Compound & Space group & Case & experimental value & Method & Longitudinal wave velocity of the polycrystalline aggregate [km s⁻¹] & Polycrystalline transverse sound velocity [km s⁻¹] & Elastic Debye temperature θD [K] \\
\hline
zinc-blende GaSb & - & at 1 GPa & GaSb (F-43m) at ambient pressure: longitudinal speed of sound 4.3 km/s, transverse speed of sound 2.52 km/s; GaSb (cubic, F-43m) at ambient pressure: Debye temperature 269 K (300 K) & PET-OMAD-S (machine-learned potential) & 3.924 & 2.144 & 234.6 \\
Nb7Ge & Pm-3 & - & - & PET-OMat-S (machine-learned potential) & 5.351 & 2.595 & 330.6 \\